First-principles data

| Compound | Symmetry | System | Functional | Remark | Result |
|---|---|---|---|---|---|
| the gas-phase dissociative electron attachment e⁻ + Ga(OiPr) → Ga + OiPr⁻ | - | - | PBE0-D3(BJ)//ωB97X-D3(BJ) | not checked against measurements | thermochemical threshold energy at 0 K 2.36 eV |
| gas-phase dissociation MoH2Cl⁺ (rearranged) → MoH2⁺ (rearranged) + Cl | - | - | ωB97M-V//ωB97X-D3(BJ) | not checked against measurements | dissociation energy at 0 K 2.94 eV |
| cleavage of adsorbed CH2CHC into adsorbed CHCHC and H on Al3Ti(110) | - | - | non-spin-polarized r2SCAN+rVV10//rev-vdW-DF2 in VASP | the same calculation in rev-vdW-DF2 missed its lab check; these minima needn't be the lowest | forward barrier from the local minimum just before the transition state 0.896 eV; reverse barrier from the local minimum just after the transition state 1.138 eV |
| gas-phase reaction Ge(SH)4 → Ge(SH)3 + SH | - | - | ωB97M-V//PBE0-D3(BJ) | not checked against measurements | bond dissociation enthalpy at 298 K 299.0 kJ/mol; Gibbs energy of reaction at 298 K and 1 bar 252 kJ/mol; Gibbs energy of reaction at 500 K and 1 bar 219 kJ/mol; Gibbs energy of reaction at 700 K and 1 bar 187 kJ/mol |
| CCHCHCHCC adsorbate on Ir(111) | - | - | rev-vdW-DF2 | this method missed its lab check | formation energy (against CH4(g) and H2(g)) 6.27 eV |
| H-occupied O vacancy in amorphous In-Zn oxide with In:Zn = 1:1 | - | - | DD-PBE0 | a learned potential made the glass; not checked against measurements; leaves out levels buried in the valence band; some of its traps are shallow in r2SCAN, and may ionise in a larger cell | standard deviation over sites of the filled Kohn-Sham defect level (charge -1) 0.24 eV |
| non-crystalline Ga-Zn oxide of metal composition Ga:Zn = 1:5 | - | O atom (bonded to 4 Zn; 3.86 Å from the defect) at interstitial H (charge +1; as a hydroxyl; nearest metals Zn at 2.4 Å, Zn at 2.6 Å, Zn at 2.6 Å, Zn at 2.6 Å and Zn at 2.7 Å) | LAK on r2SCAN geometries | such values missed their lab check; a learned potential made the glass | quadrupole coupling C_Q of ¹⁷O 2.67 MHz |
| amorphous SiC:H dielectric whose H atomic fraction is 42% (represented by Si40C44H60) | - | reaction Si-H + H2 → Si-H + H2 of one molecule with one Si-H bond, single 1.48 Å bond chosen as typical, d(Si–H) = 1.48 Å and d(Si–C) = 1.85, 1.87, 1.89 Å at the attacked Si, leaving H coordinated to 1 Si | rev-vdW-DF2 on r2SCAN+rVV10 geometries | the same calculation in r2SCAN+rVV10 missed its lab check on reaction energies; the glass is a bond-switching model; an exchange, so it measures only a rearrangement of the glass | reaction energy (from the free gas and the empty glass, with the by-product removed to the gas, negative if favourable) 0.00 eV |
| five-coordinate site of ScF3(100) | - | reaction Sc(CH3)* + 2 F* → Sc vacancy + ScF2(CH3)(g) at a top Sc atom (originally bonded to 5 F), surface area of 1.62 nm² per cell | r2SCAN+rVV10 | not checked against measurements; a state may be metastable; the vacancy's form may be peculiar to r2SCAN+rVV10 | desorption energy of the etch product 5.20 eV |
| titanium rhenium silicide (TiReSi) | P-62m | DFT-r2SCAN optimised crystal structure | PBEsol + Boltzmann transport with a constant mean free path | the same calculation in r2SCAN missed its lab check; so anisotropic that a polycrystal's value can lie far from the mean | ordinary weak-field Hall coefficient at 295 K (negative if electron-like) (field along a) 13.8 ×10⁻¹⁰ m³/C; ordinary weak-field Hall coefficient at 295 K (negative if electron-like) (field along c) 26.0 ×10⁻¹⁰ m³/C; ordinary weak-field Hall coefficient at 295 K (negative if electron-like) (averaged over directions) 17.9 ×10⁻¹⁰ m³/C |
| the gas-phase reaction MnCp(CO)2(PH3) → MnCp(CO)(PH3) + CO | - | - | r2SCAN-D4//PBE0-D3(BJ) | this method missed its lab check | bond dissociation enthalpy at 298 K 233.7 kJ/mol |
| gaseous MnBr(CO)2 | - | name: bromodicarbonylmanganese | ωB97X-D3(BJ) | - | Hirshfeld charge on the Mn atom 0.25 e; Hirshfeld charge on the Br atom -0.32 e; Hirshfeld charge on each carbonyl ligand 0.03 e; Hirshfeld spin population on the Mn atom 3.99; Hirshfeld spin population on the Br atom 0.11; Hirshfeld spin population on each carbonyl ligand -0.05 |
| the aqueous cleavage of the Si-O bond of Si(NH2)(OH)2-OSiH3 (a cluster model of silicon oxynitride) by HF | - | 3 further explicit waters, etchant at 1 mol/L, associative path | r2SCAN-D4/SMD//B3LYP-D4 | this method missed its lab check | Gibbs energy of the third intermediate relative to the separated reactants (adduct, 25 °C) 14.0 kJ/mol; Gibbs energy of the fourth transition state relative to the separated reactants (Si-O breaks, 25 °C) 18.1 kJ/mol; Gibbs energy of the product complex relative to the separated reactants (25 °C) -32.7 kJ/mol |
| anatase TiO2 | - | H–Al defect pair (H_{i}–Al_{Ti}), charge 0, atom: O with 2 Ti at 1.90 to 1.91 Å and 1 Al at 1.91 Å, 1.9 Å from the defect | PBEsol ΔSCF on r2SCAN geometries | such values missed their lab check | core-level O 1s binding-energy shift (relative to the perfect crystal) -0.05 eV |
| W(001)/o-Hf0.5Zr0.5O2/W(001) capacitor with an excess of 6.0 O/nm² | - | O atom (bonded to 1 W at 1.85 Å and 1 Hf at 1.95 Å with an angle of 127°; 2.7 Å from the defect's centre; 1.5 Å into the orthorhombic Hf0.5Zr0.5O2 from the electrode's outer plane that the polarization points away from) at F on O's site (1.9 Å into the orthorhombic Hf0.5Zr0.5O2 from the electrode's outer plane that the polarization points away from) in a stack | r²SCAN | one small model of the interface; the stack has a lower, rebuilt form | Bader charge of O (ground state) -1.20 e; gain of electrons on the atom with a core hole (in the bands within about 1 eV of the Fermi level) -0.01 |
| InGaZnO4 (space group R3m) with 1.56% F substitution on the O sublattice (7.7×10²⁰ cm⁻³) | - | crystal with Ga and Zn in separate layers, periodic array of neutral dopants, site beside 1 Ga and 3 Zn, at the undoped r2SCAN lattice, site symmetry 3m, no spin-orbit coupling | LAK on r2SCAN geometries | the same calculation in HSE06 missed its lab check; another form is close in energy, and other methods may prefer it | Fermi level above the valence band edge 2.953 eV; rise of the absorption edge 0.984 eV; optical effective mass of the electrons 0.394 m_e; unscreened plasma energy 1.64 eV |
| AlH2(N,N'-dimethylacetamidinato) on the (0001) surface of ruthenium | - | Me-amd: N,N'-dimethylacetamidinate | rev-vdW-DF2 | some starts fell apart, so it may be short-lived | shortest bond from adsorbate Al to surface Ru 2.49 Å; shortest bond from adsorbate H to surface Ru 1.68 Å; longest Al-N bond length within the adsorbate 1.93 Å; longest C-N bond length within the adsorbate 1.44 Å; Al-C bond length within the adsorbate 2.35 Å; C-C bond length within the adsorbate 1.50 Å |
| reaction Cu(CO)2⁺(g) → Cu(CO)(g) + CO⁺(g) | - | - | ωB97M-V//ωB97X-D3(BJ) | not checked against measurements | dissociation energy at 0 K 9.39 eV |
| antipolar Pbca phase of ZrO2 with Fe substituted on 6.25% of the cation sites and 1.56% of the O sites vacant for charge compensation | - | unstressed, disorder represented by a single Zr30Fe2O63 quasirandom cell | HSE06 on r2SCAN+rVV10 geometries | not checked against measurements | computed band gap (counting any defect levels) 3.77 eV |
| free pair of neutral neon and titanium atoms | - | lowest electronic state found, relative to the separated-atom limit | scalar-relativistic PBE0 | not checked against measurements | interaction energy (1.5 Å apart) 5.264 eV; interaction energy (1.6 Å apart) 3.359 eV; interaction energy (1.8 Å apart) 1.470 eV; interaction energy (2 Å apart) 0.764 eV; interaction energy (2.2 Å apart) 0.423 eV; interaction energy (2.4 Å apart) 0.271 eV |
| reaction Ti(CH3CH(CH3)O)2* + H* → Ti(CH3CH(CH3)O)* + CH3CH(CH3)OH* on Si-terminated C49-TiSi2(021) (axes a < c < b) | - | - | harmonic transition-state theory on RPBE//rev-vdW-DF2 | only an estimate, as no saddle converged | log10 of the backward rate constant in s⁻¹ (300 °C, per site at unit coverages) 7.9 |
| (001)-oriented silicon with a chemisorbed hydrogen adlayer (2×1 reconstruction) | - | neutral Pb atom on Si's site, in-plane supercell area of 2.36 nm² | r2SCAN+rVV10 | its k-points omit Γ, so the gap may be too wide | computed gap of the thin slab with its surface states (with Pb in the third atomic layer (between the dimer rows)) 1.35 eV; computed gap of the thin slab with its surface states (with Pb in the third atomic layer (under a dimer row)) 1.35 eV |
| the aqueous cleavage of the Si-O bond of Si(OH)F2-OSiH3 (a cluster model of SiO2) by two HF | - | 3 further explicit waters, etchant at 1 mol/L, its parts already together, associative path | LC-ωPBE-D3(BJ)/SMD//B3LYP-D4 | this method missed its lab check | Gibbs energy of the reactant complex relative to the separated reactants (25 °C) 30.3 kJ/mol; Gibbs energy of the first transition state relative to the separated reactants (Si-F forms, 25 °C) 39.6 kJ/mol; Gibbs energy of the first intermediate relative to the separated reactants (adduct, 25 °C) 19.4 kJ/mol; Gibbs energy of the second transition state relative to the separated reactants (2 H transfers, 25 °C) 31.9 kJ/mol; Gibbs energy of the second intermediate relative to the separated reactants (adduct, 25 °C) 32.9 kJ/mol; Gibbs energy of the fourth transition state relative to the separated reactants (Si-F forms and H transfer, 25 °C) 33.1 kJ/mol |
| aqueous cleavage of the Si-O bond of Si(OH)-O at a corner of the prism Si6O9, on the edge between its two triangles, whose other corners bear H (a cluster model of SiO2) by HF2⁻ | - | associative pathway, 3 additional explicit waters, etchant concentration 1 mol/L | LC-ωPBE-D3(BJ)/SMD//B3LYP-D4 | this method missed its lab check; in ωB97M-V/SMD it lies below a neighboring minimum, so is no barrier from that side | Gibbs energy of the third transition state relative to the separated reactants (Si-O breaks and H transfer, 25 °C) 49.8 kJ/mol |
| cyclopentadienyl on CoSi2(110) with mixed Co–Si termination | - | in-plane cell area 1.62 nm² | r2SCAN+rVV10//rev-vdW-DF2 | not checked against measurements | mean formation energy per adsorbate (0.6 per nm², against CH4(g) and H2(g)) 5.53 eV; mean formation energy per adsorbate (1.2 per nm², against CH4(g) and H2(g)) 5.38 eV; mean formation energy per adsorbate (1.9 per nm², against CH4(g) and H2(g)) 5.31 eV; mean formation energy per adsorbate (2.5 per nm², against CH4(g) and H2(g)) 5.46 eV; mean formation energy per adsorbate (3.7 per nm², against CH4(g) and H2(g)) 5.99 eV; mean formation energy per adsorbate (4.9 per nm², against CH4(g) and H2(g)) 6.31 eV |
| transition state of the gas-phase silylation Ni(CH2CHCH2)Cp + Si2H6 → Ni(SiH3)Cp + SiH3CH2CHCH2 | - | singlet pathway | ωB97X-D3(BJ) | - | magnitude of the imaginary frequency 158 cm-1; Ni-Si distance (additional bond between the two reactants) 2.35 Å; Ni-Si Mayer bond order (additional bond between the two reactants) 0.44; C-Si distance (additional bond between the two reactants) 2.86 Å; C-Si Mayer bond order (additional bond between the two reactants) 0.15; total Hirshfeld charge on the first reactant's atoms 0.07 e |
| amorphous In2O3 | - | In atom (bonded to 5 O; 3.79 Å from the defect) at an O vacancy holding two H (charge 0; as two H on metals; the missing O was bonded to 4 In; nearest metals In at 2.1 Å, In at 2.4 Å, In at 2.7 Å, In at 2.8 Å and In at 3.5 Å) | LAK on r2SCAN geometries | such values missed their lab check, which had only other elements; a learned potential made the glass; includes a lasting rearrangement of the glass | quadrupole coupling C_Q of ¹¹⁵In 165 MHz |
| Mo | Im-3m | free-standing 0.63 nm thick (100) film, 4 atomic layers, with 10.1 N atoms/nm² adsorbed in an ordered layer on the top face, 300 K, current along [001] | PBEsol on rescaled r2SCAN geometries | not checked against measurements; functionals differ widely on its moments | ballistic conductance per width (Fermi level shifted by -0.2 eV) 8.91 G₀/nm; ballistic conductance per width (Fermi level shifted by -0.1 eV) 9.89 G₀/nm; ballistic conductance per width (Fermi level shifted by +0.1 eV) 10.8 G₀/nm; ballistic conductance per width (Fermi level shifted by +0.2 eV) 10.8 G₀/nm |
| interstitial B at the Al3Sc(111)/O-terminated α-quartz SiO2(0001) interface | - | 1 solute per 0.87 nm², 3:4 surface unit cell match, twist angle 30°, SiO2 strain 1.7% and 1.7% | RPBE | the same calculation in r2SCAN missed its lab check; an idealized interface, with no sites tried inside the SiO2; the partner has distorted; a lower structure may exist; the conductor would break within itself first; the fracture surfaces are metastable; the bare oxygen-rich face may have a lower form | Rice-Wang change in the work of separation per solute atom (negative if embrittling) (solute on the Al3Sc fracture surface) 0.48 eV |
| the gas-phase dissociative electron attachment e⁻ + Y(OH)3 → Y(OH)2⁻ + OH | - | - | B2GP-PLYP-D3(BJ)//ωB97X-D3(BJ) | not checked against measurements | thermochemical threshold energy at 0 K 4.53 eV |
| β-Si3N4 | P6_3/m | Si interstitial (Si_{i}), -1 charge state, S = 1/2, symmetry close to Cs | DD-PBE0 on HSE06 geometries | - | net spin on all the N atoms 0.29 electrons; net spin on all the Si atoms 0.71 electrons |
| the gas-phase reaction Cu(acac)(NMe3) → Cu(acac) + NMe3 | - | acac: acetylacetonato | a collision-limit estimate on r2SCAN-D4//PBE0-D3(BJ) | not checked against measurements | log10 of an upper bound on the high-pressure rate constant in s⁻¹ (200 °C) 3.4; log10 of an upper bound on the high-pressure rate constant in s⁻¹ (300 °C) 6.0; log10 of an upper bound on the high-pressure rate constant in s⁻¹ (400 °C) 7.9 |